{"formula": "BaIn2Te4", "sg": "I-4", "xc": "r²SCAN+rVV10", "electron band mass [m_0]": 0.29}
{"formula": "Li3(OH)2I", "sg": "Pmmn", "xc": "r²SCAN+D4", "electron band mass [m_0]": 0.49}
{"formula": "rutile TiO₂", "sg": "#136", "xc": "DFT (r2SCAN)", "electron band mass [m_0]": 1.07, "measured": "TiO2 (anatase, I41/amd): electron mass = 1 m_e (approximate)"}
{"formula": "InSeBr", "sg": "#31", "xc": "r²SCAN+rVV10", "electron band mass [m_0]": 0.28}
{"formula": "AsSeI", "sg": "P21/c", "xc": "r²SCAN+rVV10", "electron band mass [m_0]": 0.62}
{"formula": "Dion–Jacobson CsBa₂Ta₃O₁₀", "xc": "DFT (r2SCAN)", "electron band mass [m_0]": 0.45}
{"formula": "Tl₂TiF₆", "sg": "#164", "xc": "DFT (r2SCAN)", "electron band mass [m_0]": 16.16}
{"formula": "Be₂Ga₂O₅", "sg": "#20", "xc": "DFT (r2SCAN)", "electron band mass [m_0]": 0.39}
{"formula": "Cu₂ZnSnSe₃S", "sg": "#1", "xc": "DFT (r2SCAN)", "electron band mass [m_0]": 0.08}
{"formula": "Y₂O₂Te", "sg": "#139", "xc": "r²SCAN+rVV10", "electron band mass [m_0]": 1.62}
{"formula": "CsTe₂O₆", "sg": "#166", "xc": "DFT (r2SCAN)", "electron band mass [m_0]": 0.28}
{"formula": "GaSeCl", "sg": "#58", "xc": "DFT (r2SCAN)", "electron band mass [m_0]": 0.32}
{"formula": "Ba₃Ti₃O₆(BO₃)₂", "sg": "#189", "xc": "DFT (r2SCAN)", "electron band mass [m_0]": 1.24}
{"formula": "Cs₂MnTe₂", "sg": "#72", "xc": "r²SCAN+rVV10", "electron band mass [m_0]": 1.14}
{"formula": "defect chalcopyrite HgGa₂Se₄", "xc": "DFT (r2SCAN)", "electron band mass [m_0]": 0.15}
{"formula": "Ra2SnO4", "sg": "I4/mmm", "xc": "DFT (r2SCAN)", "electron band mass [m_0]": 0.32}
{"formula": "2H-WTe₂", "sg": "#194", "xc": "r²SCAN+D4", "electron band mass [m_0]": 0.48}
{"formula": "CuI", "sg": "Cmcm", "xc": "r²SCAN+rVV10", "electron band mass [m_0]": 0.27, "measured": "CuI (F-43m): electron mass = 0.33 m_e (weighted average over directions)"}
{"formula": "YTiSbO₆", "sg": "#149", "xc": "DFT (r2SCAN)", "electron band mass [m_0]": 1.22}
{"formula": "Hg₂P₂Se₆", "sg": "#2", "xc": "DFT (r2SCAN)", "electron band mass [m_0]": 0.27}
{"formula": "MgSc₂Se₄ spinel", "xc": "DFT (r2SCAN)", "electron band mass [m_0]": 0.57}
{"formula": "γ-TeO2", "sg": "P212121", "xc": "DFT (r2SCAN)", "electron band mass [m_0]": 0.72}
{"formula": "K2LuScS4", "sg": "P2/m", "xc": "DFT (r2SCAN)", "electron band mass [m_0]": 0.78}
{"formula": "NaSbO2", "sg": "C2/c", "xc": "DFT (r2SCAN)", "electron band mass [m_0]": 0.52}
{"formula": "GaAlN₂", "sg": "#156", "xc": "DFT (r2SCAN)", "electron band mass [m_0]": 0.25}
{"formula": "NaLiBa2Sb2", "sg": "Pmma", "xc": "r²SCAN+rVV10", "electron band mass [m_0]": 0.40}
{"formula": "AlS", "sg": "#194", "xc": "r²SCAN+rVV10", "electron band mass [m_0]": 0.55}
{"formula": "LiI₃", "sg": "#5", "xc": "r²SCAN+D4", "electron band mass [m_0]": 0.21}
{"formula": "Mg₃Zn₂O₅", "sg": "#139", "xc": "DFT (r2SCAN)", "electron band mass [m_0]": 0.31}
{"formula": "Cr2O3", "sg": "R-3c", "xc": "r²SCAN+U+rVV10", "electron band mass [m_0]": 2.90}
{"formula": "GaSn2Br4Cl", "sg": "I4/mcm", "xc": "DFT (r2SCAN)", "electron band mass [m_0]": 0.78}
{"formula": "BaPb₃Se₄", "sg": "#139", "xc": "r²SCAN+rVV10", "electron band mass [m_0]": 0.19}